Simulation summary

Compound, Case, Functional, Remark, Result
a-InGaZnO₄ (cooling rate 3 K/ps), "O atom (bonded to 1 In, 1 Ga and 1 Zn; 3.14 Å from the defect) at an O vacancy (charge 0; the missing O was bonded to 3 In; nearest metals In at 1.9 Å, In at 2.0 Å, In at 2.1 Å, Zn at 2.9 Å and Ga at 3.4 Å)", LAK on r²SCAN geometries, such values missed their lab check; a learned potential made the glass, ¹⁷O quadrupole coupling C_Q (eQV_zz/h) 3.66 MHz
amorphous gallium-zinc oxide (1:1 Ga:Zn), "O atom (bonded to 3 Zn at 1.84 to 1.94 Å), pristine structure from quench run 1", LAK on r²SCAN geometries, such values missed their lab check; a learned potential made the glass, ¹⁷O quadrupole coupling C_Q (eQV_zz/h) 3.68 MHz
non-crystalline In–Ga–Zn oxide with [In]:[Ga]:[Zn] = 1:1:2, "O atom (bonded to 4 Zn; 3.48 Å from the defect) at an O vacancy (charge +2; the missing O was bonded to 1 Ga and 2 Zn; nearest metals Zn at 1.9 Å, Zn at 2.1 Å, Ga at 2.6 Å, Ga at 3.1 Å and Zn at 3.2 Å)", LAK on r²SCAN geometries, such values missed their lab check; a learned potential made the glass, ¹⁷O quadrupole coupling C_Q (eQV_zz/h) -1.70 MHz
amorphous In-Ga-Zn oxide (In:Ga:Zn = 1:3:2), "O atom (bonded to 1 In, 2 Ga and 1 Zn; 2.70 Å from the defect) at an O vacancy holding one H (charge +1; as H on metal; the missing O was bonded to 1 In and 2 Ga; nearest metals Ga at 1.9 Å, Ga at 1.9 Å, In at 2.7 Å, Zn at 3.4 Å and In at 3.5 Å)", LAK on r²SCAN geometries, such values missed their lab check; a learned potential made the glass, ¹⁷O quadrupole coupling C_Q (eQV_zz/h) -3.44 MHz
non-crystalline In–Ga–Zn oxide with [In]:[Ga]:[Zn] = 2:2:1, "O atom (bonded to 3 In at 2.07 to 2.11 Å), pristine structure from quench run 8", r²SCAN with semicore states, such values missed their lab check; a learned potential made the glass, ¹⁷O quadrupole coupling C_Q (eQV_zz/h) 3.56 MHz
amorphous In-Ga oxide (In:Ga = 1:1), "O atom (bonded to 4 In; 2.69 Å from the defect) at an O vacancy holding two H (charge 0; as two H on metals; the missing O was bonded to 2 In and 1 Ga; nearest metals Ga at 1.9 Å, In at 2.1 Å, In at 2.2 Å, Ga at 3.6 Å and In at 3.7 Å)", r²SCAN, such values missed their lab check; a learned potential made the glass, ¹⁷O quadrupole coupling C_Q (eQV_zz/h) 3.06 MHz; EFG asymmetry parameter η 0.16
non-crystalline In–Ga–Zn oxide with [In]:[Ga]:[Zn] = 3:1:1, "O atom (bonded to 4 Zn; 3.07 Å from the defect) at interstitial H (charge +1; as a hydroxyl; nearest metals Zn at 2.4 Å, Zn at 2.4 Å, In at 2.6 Å, Zn at 2.8 Å and Zn at 2.9 Å)", r²SCAN, such values missed their lab check; a learned potential made the glass, ¹⁷O quadrupole coupling C_Q (eQV_zz/h) -0.34 MHz; EFG asymmetry parameter η 0.26
non-crystalline In–Ga–Zn oxide with [In]:[Ga]:[Zn] = 5:1:3, "O atom (bonded to 1 In and 3 Zn at 2.01 to 2.14 Å), pristine structure from quench run 2", r²SCAN, such values missed their lab check; a learned potential made the glass, ¹⁷O quadrupole coupling C_Q (eQV_zz/h) 2.56 MHz; EFG asymmetry parameter η 0.40
non-crystalline In–Ga–Zn oxide with [In]:[Ga]:[Zn] = 3:2:1, "O atom (bonded to 1 In, 1 Ga and 1 Zn at 1.82 to 2.08 Å), pristine structure from quench run 1", HSE06 on r²SCAN geometries, such values missed their lab check; a learned potential made the glass, ¹⁷O quadrupole coupling C_Q (eQV_zz/h) 5.95 MHz
non-crystalline In–Ga–Zn oxide with [In]:[Ga]:[Zn] = 3:1:2, "O atom (bonded to 1 In, 2 Ga and 1 Zn; 3.15 Å from the defect) at an O vacancy (charge 0; the missing O was bonded to 2 In and 1 Ga; nearest metals In at 1.7 Å, In at 2.3 Å, Ga at 2.4 Å, Ga at 3.1 Å and Zn at 3.5 Å)", LAK on r²SCAN geometries, such values missed their lab check; a learned potential made the glass; it may ionize in a larger cell, ¹⁷O quadrupole coupling C_Q (eQV_zz/h) -2.37 MHz
non-crystalline In–Ga–Zn oxide with [In]:[Ga]:[Zn] = 2:1:1, "O atom (bonded to 2 In and 1 Zn; 3.95 Å from the defect) at an O vacancy holding one H (charge -1; as H on metal; the missing O was bonded to 1 In, 1 Ga and 1 Zn; nearest metals In at 2.2 Å, In at 2.6 Å, Ga at 3.3 Å, Zn at 3.6 Å and Ga at 3.8 Å)", r²SCAN, "such values missed their lab check; a learned potential made the glass; it may ionize in a larger cell; metals trap two of the electrons, and in HSE06 such forms are almost never as stable as charge +1; includes a lasting rearrangement of the glass", ¹⁷O quadrupole coupling C_Q (eQV_zz/h) 4.95 MHz; EFG asymmetry parameter η 0.38
amorphous In-Zn oxide (In:Zn = 1:1), "O atom (bonded to 2 In and 2 Zn; 2.84 Å from the defect) at an O vacancy holding two H (charge +2; as one H on metal and a hydroxyl; the missing O was bonded to 2 In and 1 Zn; nearest metals Zn at 1.9 Å, In at 2.0 Å, In at 2.3 Å, In at 3.2 Å and In at 3.4 Å)", HSE06 on r²SCAN geometries, "such values missed their lab check; a learned potential made the glass; the sign means little, as η is near 1", ¹⁷O quadrupole coupling C_Q (eQV_zz/h) 1.75 MHz